{"formula": "TlMn3AlO8", "sg": "Cm", "xc": "r²SCAN+rVV10", "shear modulus [GPa]": 67, "modulus of elasticity [GPa]": 178}
{"formula": "Tl2Ba3Se4", "sg": "P-3m1", "xc": "r²SCAN+rVV10", "shear modulus [GPa]": 18.5, "modulus of elasticity [GPa]": 46.7}
{"formula": "NaAu2P3", "sg": "C2/c", "xc": "r²SCAN+rVV10", "shear modulus [GPa]": 23, "modulus of elasticity [GPa]": 62}
{"formula": "W4MoGaB2", "sg": "I4/mcm", "xc": "r2SCAN", "shear modulus [GPa]": 157, "modulus of elasticity [GPa]": 401}
{"formula": "ScBN2", "sg": "R-3m", "xc": "r2SCAN", "shear modulus [GPa]": 46, "modulus of elasticity [GPa]": 125}
{"formula": "MgPdPtCu", "sg": "F-43m", "xc": "r2SCAN", "shear modulus [GPa]": 53, "modulus of elasticity [GPa]": 144}
{"formula": "Heusler Ru2TiSi", "xc": "r2SCAN", "shear modulus [GPa]": 149, "modulus of elasticity [GPa]": 377}
{"formula": "TlAg2SiTe4", "sg": "I-42m", "xc": "r2SCAN", "shear modulus [GPa]": 12, "modulus of elasticity [GPa]": 32}
{"formula": "anti-NiAs-type MoH", "xc": "PBE", "shear modulus [GPa]": 149, "modulus of elasticity [GPa]": 375}
{"formula": "MnBO3", "sg": "C2/c", "xc": "r²SCAN+U", "shear modulus [GPa]": 67, "modulus of elasticity [GPa]": 177}
{"formula": "Sc3Ni9In4", "sg": "Pm-3m", "xc": "r2SCAN", "shear modulus [GPa]": 51.4, "modulus of elasticity [GPa]": 137}
{"formula": "HfCu", "sg": "P21/m", "xc": "PBE", "shear modulus [GPa]": 35, "modulus of elasticity [GPa]": 96}
{"formula": "NaGaGe", "sg": "P63/mmc", "xc": "r2SCAN", "shear modulus [GPa]": 25, "modulus of elasticity [GPa]": 62}
{"formula": "UFe2P2", "sg": "I4/mmm", "xc": "r2SCAN", "shear modulus [GPa]": 86.7, "modulus of elasticity [GPa]": 215}
{"formula": "Al2Si2O7", "sg": "C2/m", "xc": "r2SCAN", "shear modulus [GPa]": 75.9, "modulus of elasticity [GPa]": 202}
{"formula": "GdCuAl3", "sg": "I4mm", "xc": "r2SCAN", "shear modulus [GPa]": 55.2, "modulus of elasticity [GPa]": 138}